Task: estimate the HSE06 hybrid DFT result for a defect pair of an interstitial H atom and a F atom occupying an O lattice site (H_i–F_O) in corundum (Al2O3) (charge -1, spin 1/2, about C1 symmetry, nucleus: Al with 5 O at 1.85 to 2.13 Å, with the most spin) (remark: this charge is never the stable one).
Answer: aluminum-27 nuclear quadrupole coupling eQV_zz/h -11.1 MHz, electric field gradient asymmetry parameter 0.37, site spin magnetisation (Voronoi-cell integration) 0.285 electrons, site-projected net spin of s character (PAW sphere) 0.100 electrons, l = 1 component of the spin population in the atom's PAW sphere 0.072 electrons and d-projected spin magnetization within the atom's PAW sphere 0.017 electrons

Q: What does PBEsol on HSE06 geometries give for O on N's site in wurtzite AlN (space group P63mc) (charge 0, spin 1/2, about Cs symmetry, nucleus: Al with 3 N at 1.86 to 1.87 Å and 1 O at 1.87 Å, 3.2 Å from the atom with the most spin) (remark: this charge is never the stable one)?
A: The aluminum-27 nuclear quadrupole coupling eQV_zz/h is 11.3 MHz and the site spin magnetisation (Voronoi-cell integration) is 0.012 electrons.